Formula	Symmetry	Case	Functional	Remark	Result	measured
Cd2OS	P3m1	N substituting for O, 11.1% N	r²SCAN	doubtful	M_tot per cell 0.434 Bohr magnetons; highest spin moment of any atom 0.047 Bohr magnetons	-
Au3Ag2In2	C2/m	-	GGA-PBEsol	-	atomic volume 19 Å³ per atom	-
V3C	Cmcm	Si_C center, site fraction 1/6	r2SCAN+rVV10	-	substitution energy 1.3 eV	-
Zr4Ru	I4/m	V_Zr[0] center, 25-atom supercell, Ru-rich conditions	N12	doubtful: it includes the strain energy of another functional's geometry	ΔE_f 2.6 eV	-
CaSb2F12	-	V_F[0] center (site 1 of 6) in a sheet, calculated in a cell of 30 atoms	HSE	doubtful	electron affinity χ 6.6 eV	-
omega-phase titanium	-	Pb_Ti center (14-fold site), site fraction 1/36	GGA-PBEsol	-	substitution energy -0.1 eV	-
Ge	P43212	Rh substituting for Ge (site 2 of 2), 1 in 24	GGA-PBEsol	-	a 5.987 Å; c-axis length 6.545 Å; average distance from the dopant site to its 4 nearest neighbors 2.469 Å; atomic volume change ΔΩ/Ω_0 -3.747 %	-
Y7Pt2Se2	Imm2	-	r²SCAN	-	a 3.914 Å; unit-cell edge length b 15.27 Å; c-axis length 9.427 Å; density 6.898 g/cm³; mean nearest-neighbour (NN) spacing 2.922 Å; shortest interatomic distance d_min 2.861 Å	-
ordered ZnSe0.5Te0.5	Pmm2	P_Se center (site 2 of 2), site fraction 1/6	GGA-PBEsol	-	calculated maximum gap around the Fermi energy 1.048 eV; calculated energy separation between the highest filled and lowest empty states 0.000 eV	undoped ZnSe0.5Te0.5 (alloy, F-43m): band gap = 2.12 eV
TaPd3	Pmmn	(0 0 1)-oriented surface, 9.7 Å thick	optB88-vdW	doubtful: it includes the strain energy of another functional's geometry	E_surf 1.9 J/m2	-
Bi2SSe2	-	V_Se[0] center (6-fold site) in a sheet, calculated in a cell of 35 atoms	HSE	doubtful	ionization potential (IP) 5.9 eV	-
GaAl2As3	Cmc21	(110) surface, 12.0 Å film	DFT-LDA	-	ionization potential (IP) 5.5 eV	-
Ti6Ni2N	C2/m	-	HSE	doubtful: the k-mesh, or the interpolation on it, may be too coarse	electronic DOS in a window of about ±0.2 eV centered on the Fermi energy 0.521 states/eV per atom	-
In3Ga3P2Sb4	Cm	Si substituting for In (site 3 of 3), 1 in 9	HISS	-	electronic DOS in a window of about ±0.4 eV centered on the Fermi energy 0.104 states/eV per atom	-
W2Al5	P4/mbm	(100) surface, 18.2 Å film	WC	-	electronic DOS in a window of about ±0.2 eV centered on the Fermi energy 0.495 states/eV per atom	-
MgPb2SSe2	P3m1	(11-20)-oriented surface, 10.2 Å thick	vdW-DF2	-	ionization potential (IP) 4.9 eV	-